DFT results

rev-vdW-DF2 predicts that S-doped Al(111) (one substitutional dopant, site 4.7 Å below the surface) has a signed vertical distance of S above the clean slab's top atoms of -3.98 Å, a shift of S from its lattice site of 0.72 Å, a distance between S and the closest Al atom of 2.40 Å, an AIM atomic charge q_S of -1.64 e and a maximal displacement magnitude among host atoms of 0.14 Å.
rev-vdW-DF2 gives atomic S on the Si-terminated C54-TiSi2(111) surface (axes a < b < c, 1.5 S atoms/nm², most stable site) (remark: the clean surface is partly reconstructed) a signed vertical distance of S above the clean slab's top atoms of 1.18 Å, a distance between S and the closest Si atom of 2.17 Å, a distance between S and the closest Ti atom of 2.50 Å and an AIM atomic charge q_S of -1.16 e.
rev-vdW-DF2 predicts that S incorporated interstitially just under the mixed Al–Ir termination of IrAl(110) (energetically most favourable site 2.15–4.3 Å into the slab, at 2.0 S atoms per square nanometre) (remark: a whole plane shifted sideways, so it may depend on the slab's size) has a signed vertical distance of S above the clean slab's top atoms of -2.59 Å, a distance between S and the closest Al atom of 2.15 Å, a distance between S and the closest Ir atom of 2.19 Å and an AIM atomic charge q_S of -1.05 e.
rev-vdW-DF2 predicts that one sulfur atom incorporated in delta-phase Ni₂Si at the silicon lattice site 0.6 Å below the (100) surface terminated by nickel (axis convention b < a < c, S relaxes away from the substitutional site) has a signed vertical distance of S above the clean slab's top atoms of 0.30 Å, a shift of S from its lattice site of 0.91 Å, a distance between S and the closest Ni atom of 2.17 Å, an AIM atomic charge q_S of -0.56 e and a maximal displacement magnitude among host atoms of 0.27 Å.
rev-vdW-DF2 predicts that atomic S on the Si-terminated tetragonal MoSi2(112) surface (S at 1.2 at./nm², strongest binding site) has a signed vertical distance of S above the clean slab's top atoms of 1.06 Å, a distance between S and the closest Si atom of 2.18 Å, a distance between S and the closest Mo atom of 2.57 Å and an AIM atomic charge q_S of -1.12 e.
rev-vdW-DF2 predicts that S in place of one Al atom in the top plane of the Al/Ni-terminated NiAl(110) surface (S relaxes off the site) has a signed vertical distance of S above the clean slab's top atoms of 0.58 Å, a shift of S from its lattice site of 1.06 Å, a distance between S and the closest Ni atom of 2.22 Å, a distance between S and the closest Al atom of 2.29 Å, an AIM atomic charge q_S of -0.90 e and a maximal displacement magnitude among host atoms of 0.23 Å.
rev-vdW-DF2 predicts that a single S-for-Al substitution in the surface plane of RhAl(110) with mixed Al/Rh termination (structural relaxation displaces sulfur from the site) has a signed vertical distance of S above the clean slab's top atoms of 0.90 Å, a shift of S from its lattice site of 1.33 Å, a distance between S and the closest Al atom of 2.32 Å, a distance between S and the closest Rh atom of 2.40 Å, an AIM atomic charge q_S of -0.75 e and a maximal displacement magnitude among host atoms of 0.12 Å.